compound, method, remark, thermodynamic threshold (T = 0 K) [eV]
the gas-phase dissociative electron attachment e⁻ + AlMe3(OMe2) → AlMe2(OMe2) + CH3⁻, PBE0-D3(BJ)//ωB97X-D3(BJ), not checked against measurements, 3.60
the gas-phase ion-pair formation e⁻ + NiOF → NiF⁺ + O⁻ + e⁻, r2SCAN-D4//ωB97X-D3(BJ), not checked against measurements, 12.29